Simulation summary

## In2O3 with an amorphous structure, In atom (bonded to 5 O at 2.10 to 2.20 Å), defect-free, melt-quenched sample 2
LAK on r2SCAN geometries results
remark: such values missed their lab check, which had only other elements; a learned potential made the glass; the sign means little, as η is near 1
quadrupole coupling C_Q of ¹¹⁵In: 193 MHz

## low-density a-InGaZnO4 model with ρ = 4.75 g·cm⁻³, In atom (with a share of the trapped electrons; neighbours O at 2.10, 2.23, 2.31, 2.43 and 2.45 Å; nearest metal In at 2.81 Å; 2.02 Å from the defect) at an O vacancy (charge 0; the missing O was bonded to 3 In and 1 Ga; nearest metals In at 2.0 Å, Ga at 2.0 Å, In at 2.2 Å, In at 2.5 Å and Zn at 3.5 Å)
HSE06 on r2SCAN geometries results
remark: such values missed their lab check, which had only other elements; a learned potential made the glass
quadrupole coupling C_Q of ¹¹⁵In: -345 MHz
field-gradient asymmetry η: 0.21